Computed values

[r²SCAN] CuZn [C2/m]: colour CIELAB (L*) = 86, colour CIELAB (a*) = 7, colour CIELAB (b*) = 16, colour CIELAB (C*) = 18
[r²SCAN] Ca3Ni4Si4 [I-43m]: colour CIELAB (L*) = 78, colour CIELAB (a*) = -3, colour CIELAB (b*) = 14, colour CIELAB (C*) = 14
[r²SCAN] Ca2Mg3Ir2Ga [Cm]: colour CIELAB (L*) = 79, colour CIELAB (a*) = 2, colour CIELAB (b*) = 1, colour CIELAB (C*) = 2
[r²SCAN] Ca2IrAgC [P4/mmm]: colour CIELAB (L*) = 69, colour CIELAB (a*) = -1, colour CIELAB (b*) = -2, colour CIELAB (C*) = 2
[r²SCAN] Ti2MoPt [Fm-3m]: colour CIELAB (L*) = 84, colour CIELAB (a*) = -4, colour CIELAB (b*) = -1, colour CIELAB (C*) = 4
[r²SCAN] Cu3Ge [I4/mmm]: colour CIELAB (L*) = 84, colour CIELAB (a*) = 9, colour CIELAB (b*) = 6, colour CIELAB (C*) = 11
[r²SCAN] TiNb6Pt [Amm2]: colour CIELAB (L*) = 84, colour CIELAB (a*) = 1, colour CIELAB (b*) = 6, colour CIELAB (C*) = 6
[r²SCAN] La8Mg [I4/mmm]: colour CIELAB (L*) = 89, colour CIELAB (a*) = -2, colour CIELAB (b*) = 2, colour CIELAB (C*) = 3